When a lithium-for-zinc substitution complexed with a sodium-for-zinc substitution in ZnO (charge -1, spin 1/2, about C1 symmetry, nucleus: Zn with 4 O at 1.95 to 1.99 Å, 1.99 Å from the atom with the most spin) is calculated with r2SCAN on HSE06 geometries, the quadrupole coupling eQVzz/h of ⁶⁷Zn is 10.7 MHz and the net spin on the atom (in its Voronoi cell) is 0.012 electrons.
We ran HSE06 on a lithium-for-gallium substitution complexed with a zinc-for-gallium substitution in GaN (charge -1, spin 1, about Cs symmetry, nucleus: Zn with 4 N at 2.00 to 2.03 Å, part of the defect, 3.29 Å from the atom with the most spin) and found that its quadrupole coupling eQVzz/h of ⁶⁷Zn is 12.2 MHz, its field-gradient asymmetry η is 0.80, its net spin on the atom (in its Voronoi cell) is 0.018 electrons, its net s spin on the atom (in its PAW sphere) is -0.006 electrons and its net d spin on the atom (in its PAW sphere) is 0.026 electrons.